Task: estimate the TASK on r2SCAN geometries result for GaP (F-43m) with Ge on 3.12% of the P sites (7.7×10²⁰ cm⁻³) (periodic array of neutral dopants, at the undoped r2SCAN lattice, no spin-orbit coupling) (remark: not checked against measurements).
Answer: doped-to-undoped band velocity ratio at the Fermi surface, corrected for supercell band folding 0.99, fraction of spectral weight remaining in the unfolded band at the Fermi surface (FS) 73 %, Ge character of the band at the Fermi surface 12 % and contribution of the replaced host atom to the band at the Fermi surface before doping 2.3 %

Q: What does r²SCAN give for Si3Ge:Ga (P-4m2, [Ga] = 2.5×10²⁰ cm⁻³, 0.694% of Si sites) (ordered alloy host, neutral periodic dopants, site surrounded by 2 Si and 2 Ge, undoped r2SCAN lattice kept, Wyckoff site symmetry mm2, no SOC) (remark: not checked against measurements; another form is close in energy, and other methods may prefer it)?
A: The doped-to-undoped band velocity ratio at the Fermi surface, corrected for supercell band folding is 0.98, the fraction of spectral weight remaining in the unfolded band at the Fermi surface (FS) is 94 %, the Ga character of the band at the Fermi surface is 2.3 % and the contribution of the replaced host atom to the band at the Fermi surface before doping is 0.5 %.

Q: What does r²SCAN give for heavily selenium-doped AlP (F-43m, 1.5×10²¹ dopant atoms/cm³ on 6.25% of the phosphorus sites) (non-SOC calculation, ordered array of neutral impurities, host at its undoped r2SCAN lattice constants) (remark: not checked against measurements)?
A: The doped-to-undoped band velocity ratio at the Fermi surface, corrected for supercell band folding is 1.02, the fraction of spectral weight remaining in the unfolded band at the Fermi surface (FS) is 92 %, the Se character of the band at the Fermi surface is 3.8 % and the contribution of the replaced host atom to the band at the Fermi surface before doping is 2.7 %.

Q: What does HSE06 on r2SCAN geometries give for AlSb (F-43m) with C on 6.25% of the Sb sites (1.1×10²¹ cm⁻³) (periodic array of neutral dopants, at the undoped r2SCAN+rVV10 lattice, no spin-orbit coupling) (remark: not checked against measurements)?
A: The doped-to-undoped band velocity ratio at the Fermi surface, corrected for supercell band folding is 1, the fraction of spectral weight remaining in the unfolded band at the Fermi surface (FS) is 79 %, the C character of the band at the Fermi surface is 0.6 % and the contribution of the replaced host atom to the band at the Fermi surface before doping is 5.4 %.

Task: estimate the r²SCAN result for α-Ga2O3 (R-3c) doped with Zr on 3.12% of the Ga sites (1.3×10²¹ cm⁻³) (non-SOC calculation, ordered array of neutral impurities, host at its undoped r2SCAN lattice constants) (remark: not checked against measurements).
Answer: doped-to-undoped band velocity ratio at the Fermi surface, corrected for supercell band folding 0.95, fraction of spectral weight remaining in the unfolded band at the Fermi surface (FS) 94 %, Zr character of the band at the Fermi surface 2.3 % and contribution of the replaced host atom to the band at the Fermi surface before doping 1.6 %

Task: estimate the TASK on r2SCAN geometries result for heavily doped AlP (F-43m) with 1.56% substitution of P by Se ([Se] = 3.8×10²⁰ cm⁻³) (non-SOC calculation, ordered array of neutral impurities, host at its undoped r2SCAN lattice constants) (remark: not checked against measurements).
Answer: doped-to-undoped band velocity ratio at the Fermi surface, corrected for supercell band folding 1.01, fraction of spectral weight remaining in the unfolded band at the Fermi surface (FS) 92 %, Se character of the band at the Fermi surface 1.7 % and contribution of the replaced host atom to the band at the Fermi surface before doping 0.8 %

Task: estimate the TASK on r2SCAN geometries result for heavily doped AlP (F-43m) with 3.12% substitution of Al by Mg ([Mg] = 7.6×10²⁰ cm⁻³) (non-SOC calculation, ordered array of neutral impurities, host at its undoped r2SCAN lattice constants) (remark: not checked against measurements).
Answer: doped-to-undoped band velocity ratio at the Fermi surface, corrected for supercell band folding 0.92, fraction of spectral weight remaining in the unfolded band at the Fermi surface (FS) 79 %, Mg character of the band at the Fermi surface 1.1 % and contribution of the replaced host atom to the band at the Fermi surface before doping 0.5 %

Task: estimate the HSE06 on r2SCAN+rVV10 geometries result for 2H-MoS2 (P63/mmc) with O on 2.08% of the S sites (7.7×10²⁰ cm⁻³) (bulk layered crystal, periodic array of neutral dopants, at the undoped r2SCAN+rVV10 lattice, no spin-orbit coupling) (remark: not checked against measurements).
Answer: conduction-band velocity normalised to the undoped value, after correction for supercell folding, at the energy to which one electron per dopant would fill the band 0.95, retained spectral weight (unfolded conduction band, at the level for 1 electron/dopant) 92 %, oxygen admixture in the conduction band at the level reached if each dopant gave one electron 0.8 % and replaced-atom character of the undoped conduction band at the energy corresponding to a filling of one electron per dopant 0.6 %

Q: What does LAK on r2SCAN geometries give for heavily doped InSb (F-43m) with 6.25% substitution of Sb by Se ([Se] = 9.0×10²⁰ cm⁻³) (neutral dopants in a periodic supercell, lattice constants fixed at the undoped r2SCAN+rVV10 values, without SOC) (remark: not checked against measurements)?
A: The doped-to-undoped band velocity ratio at the Fermi surface, corrected for supercell band folding is 0.94, the fraction of spectral weight remaining in the unfolded band at the Fermi surface (FS) is 74 %, the Se character of the band at the Fermi surface is 4.9 % and the contribution of the replaced host atom to the band at the Fermi surface before doping is 3.1 %.

Q: What does r²SCAN give for 3C-SiC (F-43m) containing 3.0×10²¹ cm⁻³ of substitutional Pb_C (6.25% of the C sublattice) (non-SOC calculation, ordered array of neutral impurities, host at its undoped r2SCAN lattice constants) (remark: not checked against measurements; the doped cell is a semimetal)?
A: The conduction-band velocity normalised to the undoped value, after correction for supercell folding, at the energy to which one electron per dopant would fill the band is 1.03, the retained spectral weight (unfolded conduction band, at the level for 1 electron/dopant) is 71 %, the lead admixture in the conduction band at the level reached if each dopant gave one electron is 9.8 % and the replaced-atom character of the undoped conduction band at the energy corresponding to a filling of one electron per dopant is 1.5 %.

Q: What does HSE06 on r2SCAN geometries give for bulk AlN (P63mc) in which germanium occupies 2.78% of the aluminum positions (impurity density 1.3×10²¹ cm⁻³) (non-SOC calculation, ordered array of neutral impurities, host at its undoped r2SCAN lattice constants) (remark: not checked against measurements)?
A: The conduction-band velocity normalised to the undoped value, after correction for supercell folding, at the energy to which one electron per dopant would fill the band is 0.93, the retained spectral weight (unfolded conduction band, at the level for 1 electron/dopant) is 70 %, the germanium admixture in the conduction band at the level reached if each dopant gave one electron is 15 % and the replaced-atom character of the undoped conduction band at the energy corresponding to a filling of one electron per dopant is 2.0 %.

Task: estimate the TASK on r2SCAN geometries result for Si3Ge:C (P-4m2, [C] = 1.9×10²⁰ cm⁻³, 1.56% of Ge sites) (neutral dopants arranged periodically in an ordered alloy, fixed undoped r2SCAN cell, without spin-orbit interaction) (remark: not checked against measurements).
Answer: conduction-band velocity normalised to the undoped value, after correction for supercell folding, at the energy to which one electron per dopant would fill the band 0.99, retained spectral weight (unfolded conduction band, at the level for 1 electron/dopant) 97 %, carbon admixture in the conduction band at the level reached if each dopant gave one electron 0.6 % and replaced-atom character of the undoped conduction band at the energy corresponding to a filling of one electron per dopant 0.6 %

Task: estimate the r²SCAN result for GaAlAs2 (P-4m2) with Be on 3.12% of the Al sites (3.4×10²⁰ cm⁻³) (ordered alloy, periodic array of neutral dopants, at the undoped r2SCAN lattice, no spin-orbit coupling) (remark: not checked against measurements).
Answer: doped-to-undoped band velocity ratio at the Fermi surface, corrected for supercell band folding 0.99, fraction of spectral weight remaining in the unfolded band at the Fermi surface (FS) 98 %, Be character of the band at the Fermi surface 0.5 % and contribution of the replaced host atom to the band at the Fermi surface before doping 0.2 %

Task: estimate the HSE06 on r2SCAN geometries result for heavily beryllium-doped BP (F-43m, 2.7×10²¹ dopant atoms/cm³ on 6.25% of the boron sites) (non-SOC calculation, ordered array of neutral impurities, host at its undoped r2SCAN lattice constants) (remark: not checked against measurements).
Answer: doped-to-undoped band velocity ratio at the Fermi surface, corrected for supercell band folding 1, fraction of spectral weight remaining in the unfolded band at the Fermi surface (FS) 81 %, Be character of the band at the Fermi surface 6.1 % and contribution of the replaced host atom to the band at the Fermi surface before doping 2.7 %

Q: What does TASK on r2SCAN geometries give for α-Ga2O3 (R-3c) doped with H on 2.08% of the O sites (1.3×10²¹ cm⁻³) (non-SOC calculation, ordered array of neutral impurities, host at its undoped r2SCAN lattice constants) (remark: not checked against measurements; the mass is rough, as the band is strongly mixed)?
A: The doped-to-undoped band velocity ratio at the Fermi surface, corrected for supercell band folding is 0.56.

Task: estimate the HSE06 on r2SCAN geometries result for P63mc 4H-SiC with 2.78% Be occupancy of the C sublattice (1.3×10²¹ cm⁻³) (periodically repeated neutral dopants, k site coordinated by 4 Si, r2SCAN lattice constants of the pristine host, site symmetry 3m, no SOC) (remark: not checked against measurements; another form is close in energy, and other methods may prefer it).
Answer: valence-band velocity renormalisation factor relative to the pristine band, unfolded, at one hole per dopant 0.95, Bloch character retained by the unfolded valence band at the energy to which one hole per dopant would empty it 76 %, percentage of valence-band character on Be at the hole Fermi level for one hole per dopant 0.6 % and undoped-host share of the valence band on the replaced atom at the Fermi level for one hole per dopant 1.9 %

Task: estimate the LAK on r2SCAN geometries result for bulk GaN (P63mc) in which phosphorus occupies 6.25% of the nitrogen positions (impurity density 2.7×10²¹ cm⁻³) (non-SOC calculation, ordered array of neutral impurities, host at its undoped r2SCAN lattice constants) (remark: not checked against measurements).
Answer: conduction-band velocity normalised to the undoped value, after correction for supercell folding, at the energy to which one electron per dopant would fill the band 1, retained spectral weight (unfolded conduction band, at the level for 1 electron/dopant) 81 %, phosphorus admixture in the conduction band at the level reached if each dopant gave one electron 0.9 % and replaced-atom character of the undoped conduction band at the energy corresponding to a filling of one electron per dopant 4.0 %

Q: What does TASK on r2SCAN+rVV10 geometries give for 2H-MoTe2 (P63/mmc) with Nb on 4.17% of the Mo sites (5.4×10²⁰ cm⁻³) (bulk layered crystal, periodic array of neutral dopants, at the undoped r2SCAN+rVV10 lattice, no spin-orbit coupling) (remark: not checked against measurements)?
A: The doped-to-undoped band velocity ratio at the Fermi surface, corrected for supercell band folding is 0.93, the fraction of spectral weight remaining in the unfolded band at the Fermi surface (FS) is 80 %, the Nb character of the band at the Fermi surface is 5.8 % and the contribution of the replaced host atom to the band at the Fermi surface before doping is 3.0 %.

Q: What does r²SCAN give for heavily doped GaP (F-43m) with 3.12% substitution of P by Si ([Si] = 7.7×10²⁰ cm⁻³) (non-SOC calculation, ordered array of neutral impurities, host at its undoped r2SCAN lattice constants) (remark: not checked against measurements)?
A: The doped-to-undoped band velocity ratio at the Fermi surface, corrected for supercell band folding is 0.99, the fraction of spectral weight remaining in the unfolded band at the Fermi surface (FS) is 80 %, the Si character of the band at the Fermi surface is 7.0 % and the contribution of the replaced host atom to the band at the Fermi surface before doping is 2.3 %.

Task: estimate the r²SCAN result for I-substituted In2O3 (Ia-3, 1.04% of O atoms replaced, dopant density 4.8×10²⁰ cm⁻³) (non-SOC calculation, ordered array of neutral impurities, host at its undoped r2SCAN lattice constants) (remark: not checked against measurements).
Answer: doped-to-undoped band velocity ratio at the Fermi surface, corrected for supercell band folding 1, fraction of spectral weight remaining in the unfolded band at the Fermi surface (FS) 97 %, I character of the band at the Fermi surface 0.8 % and contribution of the replaced host atom to the band at the Fermi surface before doping 0.4 %

Task: estimate the LAK on r2SCAN geometries result for GaP (F-43m) with S on 3.12% of the P sites (7.7×10²⁰ cm⁻³) (periodic array of neutral dopants, at the undoped r2SCAN lattice, no spin-orbit coupling) (remark: not checked against measurements).
Answer: doped-to-undoped band velocity ratio at the Fermi surface, corrected for supercell band folding 0.98, fraction of spectral weight remaining in the unfolded band at the Fermi surface (FS) 82 %, S character of the band at the Fermi surface 3.7 % and contribution of the replaced host atom to the band at the Fermi surface before doping 1.2 %

Task: estimate the TASK on r2SCAN geometries result for tantalum-doped cubic SrTiO3 (space group Pm-3m), 12.5% Ti-site substitution, 2.1×10²¹ cm⁻³ (non-SOC calculation, ordered array of neutral impurities, host at its undoped r2SCAN lattice constants) (remark: not checked against measurements; forms that distort the whole host were lower).
Answer: doped-to-undoped band velocity ratio at the Fermi surface, corrected for supercell band folding 1.04, fraction of spectral weight remaining in the unfolded band at the Fermi surface (FS) 99 %, Ta character of the band at the Fermi surface 6.3 % and contribution of the replaced host atom to the band at the Fermi surface before doping 12 %

Q: What does TASK on r2SCAN geometries give for heavily doped GaP (F-43m) with 3.12% substitution of P by Se ([Se] = 7.7×10²⁰ cm⁻³) (non-SOC calculation, ordered array of neutral impurities, host at its undoped r2SCAN lattice constants) (remark: not checked against measurements)?
A: The doped-to-undoped band velocity ratio at the Fermi surface, corrected for supercell band folding is 1, the fraction of spectral weight remaining in the unfolded band at the Fermi surface (FS) is 87 %, the Se character of the band at the Fermi surface is 2.7 % and the contribution of the replaced host atom to the band at the Fermi surface before doping is 1.2 %.

Q: What does TASK on r2SCAN geometries give for SnO2 (tetragonal, P42/mnm) with 1.04% S occupancy of the O site (5.7×10²⁰ cm⁻³) (q = 0 dopants in a periodic supercell, undoped-host r2SCAN lattice parameters, site symmetry Cs, scalar-relativistic) (remark: not checked against measurements; another form is close in energy, and other methods may prefer it)?
A: The conduction-band velocity normalised to the undoped value, after correction for supercell folding, at the energy to which one electron per dopant would fill the band is 0.99, the retained spectral weight (unfolded conduction band, at the level for 1 electron/dopant) is 99 %, the sulfur admixture in the conduction band at the level reached if each dopant gave one electron is 0.7 % and the replaced-atom character of the undoped conduction band at the energy corresponding to a filling of one electron per dopant is 0.5 %.

Task: estimate the r²SCAN result for Zn2SnO4 (P4122) with F replacing 3.12% of the O atoms, i.e. 1.5×10²¹ F atoms per cm³ (neutral charge state, periodic dopant images, 3 Zn and 1 Sn nearest neighbours, cell held at the pristine r2SCAN lattice, site symmetry 1, SOC neglected) (remark: not checked against measurements; another form is close in energy, and other methods may prefer it).
Answer: doped-to-undoped band velocity ratio at the Fermi surface, corrected for supercell band folding 0.99, fraction of spectral weight remaining in the unfolded band at the Fermi surface (FS) 98 %, F character of the band at the Fermi surface 1.2 % and contribution of the replaced host atom to the band at the Fermi surface before doping 1.7 %

Task: estimate the LAK on r2SCAN+rVV10 geometries result for 2H-WSe2 (P63/mmc) with Si on 2.08% of the Se sites (6.7×10²⁰ cm⁻³) (bulk layered crystal, periodic array of neutral dopants, at the undoped r2SCAN+rVV10 lattice, no spin-orbit coupling) (remark: not checked against measurements).
Answer: valence-band velocity renormalisation factor relative to the pristine band, unfolded, at one hole per dopant 0.78, Bloch character retained by the unfolded valence band at the energy to which one hole per dopant would empty it 76 %, percentage of valence-band character on Si at the hole Fermi level for one hole per dopant 1.4 % and undoped-host share of the valence band on the replaced atom at the Fermi level for one hole per dopant 0.5 %

Task: estimate the LAK on r2SCAN geometries result for α-Ga2O3 (R-3c) doped with Si on 6.25% of the Ga sites (2.6×10²¹ cm⁻³) (non-SOC calculation, ordered array of neutral impurities, host at its undoped r2SCAN lattice constants) (remark: not checked against measurements).
Answer: doped-to-undoped band velocity ratio at the Fermi surface, corrected for supercell band folding 0.97, fraction of spectral weight remaining in the unfolded band at the Fermi surface (FS) 96 %, Si character of the band at the Fermi surface 1.3 % and contribution of the replaced host atom to the band at the Fermi surface before doping 3.3 %

Task: estimate the HSE06 on r2SCAN geometries result for Si3Ge (P-4m2) with Bi on 3.12% of the Ge sites (3.8×10²⁰ cm⁻³) (ordered alloy, periodic array of neutral dopants, at the undoped r2SCAN lattice, no spin-orbit coupling) (remark: not checked against measurements).
Answer: doped-to-undoped band velocity ratio at the Fermi surface, corrected for supercell band folding 1.05, fraction of spectral weight remaining in the unfolded band at the Fermi surface (FS) 88 %, Bi character of the band at the Fermi surface 6.8 % and contribution of the replaced host atom to the band at the Fermi surface before doping 1.3 %

Q: What does r²SCAN give for heavily doped ZnTe (F-43m) with 1.56% substitution of Te by Br ([Br] = 2.8×10²⁰ cm⁻³) (neutral dopants in a periodic supercell, lattice constants fixed at the undoped r2SCAN+rVV10 values, without SOC) (remark: not checked against measurements)?
A: The doped-to-undoped band velocity ratio at the Fermi surface, corrected for supercell band folding is 0.99, the fraction of spectral weight remaining in the unfolded band at the Fermi surface (FS) is 97 %, the Br character of the band at the Fermi surface is 1.1 % and the contribution of the replaced host atom to the band at the Fermi surface before doping is 0.7 %.

Q: What does TASK on r2SCAN geometries give for V-doped SnO2 (P42/mnm, 4.17% of Sn sites substituted, 1.1×10²¹ cm⁻³) (non-SOC calculation, ordered array of neutral impurities, host at its undoped r2SCAN lattice constants) (remark: not checked against measurements)?
A: The conduction-band velocity normalised to the undoped value, after correction for supercell folding, at the energy to which one electron per dopant would fill the band is 0.83, the retained spectral weight (unfolded conduction band, at the level for 1 electron/dopant) is 86 %, the vanadium admixture in the conduction band at the level reached if each dopant gave one electron is 5.1 % and the replaced-atom character of the undoped conduction band at the energy corresponding to a filling of one electron per dopant is 2.3 %.

Q: What does HSE06 on r2SCAN geometries give for chlorine-doped cubic SrTiO3 (space group Pm-3m), 2.08% O-site substitution, 1.0×10²¹ cm⁻³ (non-SOC calculation, ordered array of neutral impurities, host at its undoped r2SCAN lattice constants) (remark: not checked against measurements; forms that distort the whole host were lower)?
A: The doped-to-undoped band velocity ratio at the Fermi surface, corrected for supercell band folding is 1, the fraction of spectral weight remaining in the unfolded band at the Fermi surface (FS) is 95 %, the Cl character of the band at the Fermi surface is 0.2 % and the contribution of the replaced host atom to the band at the Fermi surface before doping is 0.0 %.

Task: estimate the LAK on r2SCAN geometries result for GaAlAs2 (space group P-4m2) with 12.5% of the Ga atoms replaced by Mg (1.4×10²¹ cm⁻³) (neutral dopants arranged periodically in an ordered alloy, fixed undoped r2SCAN cell, without spin-orbit interaction) (remark: not checked against measurements).
Answer: doped-to-undoped band velocity ratio at the Fermi surface, corrected for supercell band folding 0.91, fraction of spectral weight remaining in the unfolded band at the Fermi surface (FS) 83 %, Mg character of the band at the Fermi surface 1.4 % and contribution of the replaced host atom to the band at the Fermi surface before doping 2.0 %